Computed values

compound, symmetry, system, method, remark, result
Mo(110) (clean surface), -, "reaction [C6H5N]H* + MoO2Cl2 → [C6H5N]MoO2Cl* + HCl at a full inhibitor layer of aniline (bound by aniline → C6H6N* + ½ H2; 2.6 per nm²), 1.54 nm² surface unit cell, gas-phase pressure of 10 Pa", transition-state theory on rev-vdW-DF2//r2SCAN+rVV10, "not checked against measurements; the adsorbed precursor is ionized, so this holds only at about one per cell; with estimated vibrations", "common logarithm of the net per-site reaction rate in s⁻¹ at 250 °C, competition from other reactions ignored -7.8; common logarithm of the net per-site reaction rate in s⁻¹ at 400 °C, competition from other reactions ignored -6.3; common logarithm of the net per-site reaction rate in s⁻¹ at 550 °C, competition from other reactions ignored -5.3"
graphite (0001), -, "one impact of a neutral 48 eV Ar atom, incident along the normal, on a line that passes 0.70 Å from C at the top and 0.72 Å from C at the top, slab at 0 K", RPBE molecular dynamics, "not checked against measurements; the slab relaxed to another structure in this functional; one trajectory, not a mean", number of ruptured substrate bonds in the final configuration 0.00
LaAu, Pnma, "r2SCAN-relaxed structure, b < c < a", r2SCAN+SOC, -, G/A (ballistic) across (001) 0.250 ×10¹⁵ S/m²; G/A (ballistic) across (100) 0.195 ×10¹⁵ S/m²; G/A (ballistic) across (010) 0.214 ×10¹⁵ S/m²; G/A (ballistic) across (110) 0.216 ×10¹⁵ S/m²; G/A (ballistic) across (101) 0.241 ×10¹⁵ S/m²; G/A (ballistic) across (011) 0.227 ×10¹⁵ S/m²
sinoite (Si₂N₂O), -, "C_N-C_N complex, charge +1, spin 1/2, about C1 symmetry, nucleus: Si with 1 O at 1.59 Å, 1 N at 1.70 Å and 2 C at 1.82 to 1.84 Å, 1.82 Å from the atom with the most spin", DD-PBE0 on HSE06 geometries, this charge is never the stable one; the isotropic part lacks core polarization, isotropic ²⁹Si hyperfine parameter A_iso 14.6 MHz; axial component b of the ²⁹Si hyperfine tensor (A∥ = a + 2b) -1.53 MHz
an isolated pair of neutral Ca and Ti atoms, -, "lowest electronic state found, relative to the separate atoms", scalar-relativistic r2SCAN, not checked against measurements; r2SCAN's free Ti atom has a configuration that isn't the lowest in CCSD(T), energy relative to the separated atoms at R = 1.4 Å 14.97 eV; energy relative to the separated atoms at R = 1.5 Å 9.681 eV; energy relative to the separated atoms at R = 1.6 Å 6.244 eV; energy relative to the separated atoms at R = 1.8 Å 2.435 eV; energy relative to the separated atoms at R = 2 Å 0.777 eV; energy relative to the separated atoms at R = 2.2 Å -0.013 eV
a-InGaZnO₄ (cooling rate 270 K/ps), -, "O atom (bonded to 2 Ga and 1 Zn; 3.28 Å from the defect) at interstitial H (charge +1; as a hydroxyl; nearest metals Ga at 2.3 Å, Zn at 2.5 Å, Zn at 2.7 Å, In at 2.8 Å and In at 3.5 Å)", r2SCAN, such values missed their lab check; a learned potential made the glass; includes a lasting rearrangement of the glass, ¹⁷O quadrupolar coupling constant C_Q 5.98 MHz; asymmetry ηQ of the quadrupole coupling tensor 0.63
tetragonal (P42/nmc) Hf₀.₅Zr₀.₅O₂:Yb with Yb at a cation-site fraction of 6.25% and compensating V_O at an O-site fraction of 1.56%, -, "fully relaxed Hf₁₅Zr₁₅Yb₂O₆₃ supercell, one special quasi-random structure", HSE06, the same calculation in r2SCAN+rVV10 missed its lab check, "average low-frequency dielectric constant at constant strain 49.9; ε_min^S (static, smallest principal value) 20.3; middle principal static relative permittivity at fixed strain 58.0; maximum principal value of the clamped static dielectric tensor (constant strain) 71.4"
amorphous In-Ga-Zn oxide (In:Ga:Zn = 3:2:1), -, "In atom (bonded to 5 O; 3.62 Å from the defect) at interstitial H (charge -1; as H on metal; nearest metals In at 1.7 Å, In at 2.0 Å, Ga at 2.6 Å, Ga at 2.7 Å and Ga at 3.5 Å)", LAK on r2SCAN geometries, "such values missed their lab check, which had only other elements; a learned potential made the glass; usually not the lowest form at this charge", C_Q(¹¹⁵In) -242 MHz